DFT results

| Formula | Space group | Theory | Magnetic moment per atom [μ_B/atom] |
|---|---|---|---|
| Cd2Zr5B8 | P-3m1 | DFT (r2SCAN) | 0.00 |